1. OH-terminated amorphous HfO₂ (6.7 OH nm⁻²), reaction [C7H7N]H* + Hf(NMe2)4 → [C7H7N]Hf(NMe2)3* + HNMe2 (Hf(NMe2)4 = tetrakis(dimethylamido)hafnium) at a full inhibitor layer of p-toluidine (bound by toluidine + OH* → C7H8N* + H2O; 4.2 per nm²), less one molecule per cell,, 1.19 nm² surface unit cell: HSE06-D3(BJ)//r²SCAN+rVV10 (remark: not checked against measurements; an unconfirmed saddle; one patch of a glass that a learned potential made; other bonds change too) transition-state energy relative to the separated reactants 1.37 eV, activation barrier relative to the adsorbed state 2.28 eV